DFT results

Task: estimate the r²SCAN ΔSCF on r²SCAN+rVV10 geometries result for a Ru atom (in C5H5Ru; bonded to 5 C, and to 3 Si of the surface) of the adsorbed product of the step Si-H* + RuCp2 → Si-Ru(C5H5)* + CpH on Si(100)-(2×1) with the dangling bond of every dimer atom saturated by one H (coverage 0.85 per nm²) (remark: not checked against measurements; the product may have lower forms; less sure for a transition metal in a compound).
Answer: initial-state part of the Ru 3d5/2 shift (relative to Ru bonded to 10 C in gaseous RuCp2) 1.42 eV